## Co4GeSi3 (Pmc21)
SevenNet-0 (machine-learned potential) results
bulk modulus B: 176 GPa

## Al3NiRhCo (P4mm, #99)
r²SCAN results
net magnetic moment μ: 0.13 μB per atom

## In2BN3 (P3m1, #156)
WC results
remark: doubtful: the gap is so narrow that the bands may be inverted
hole effective mass mh* harmonically averaged over directions: 0.173 m0

## MgZn2HgSe4 (Pmm2)
GGA-PBE results
cell volume per atom: 26.1 Å3/atom